Computed values

| crystal | symmetry | functional | remark | mixing energy relative to NaLaIn2Cl6 and NaLaLi2Cl6 in the R3 structure [meV per atom] |
|---|---|---|---|---|
| Cl6InLaLiNa | R3, No. 146 | rev-vdW-DF2 | doubtful: the cell and its end members may not have kept one structure | 28.84 |